rVV10 gives Mo₂W₂S₇Se (No. 156) a formation energy per atom of -0.88 eV/atom. hybrid DFT (HSE06) predicts that Ag₂MgGeSe₄ (No. 82) (+1.6% uniaxial deformation along [100]) has a mean atomic volume of 26.1 Å³/atom. rigid-ion Morse (force field) gives CsCl-type SrO an energy relative to the rock-salt phase of 138.6 meV atom⁻¹. HISS+SOC predicts that W₂SrO₆ (No. 12) ((001) biaxial strain, ε = -1.5%) has a theoretical direct gap Eg,dir of 3.110 eV, an energy relative to the unstrained structure of 6.536 meV atom⁻¹ and a half-trace of the in-plane stress tensor (compression negative) of -5.126 GPa.